Calculated properties

## monoclinic HfO2, substitutional arsenic impurity at the hafnium site (As(Hf)), charge +1
r²SCAN results
7th shortest As–O interatomic distance: 2.89 Å
bond-stretching force constant k between As and its 7th closest O atom: -1.6 eV/Å²